With PET-MAD-S 1.6 (machine-learned potential), we obtain for L12 ScAl3 (Pm-3m) (at 2.5 GPa) a lowest optical phonon frequency at Γ (imaginary shown as negative) of 248.9 cm^-1.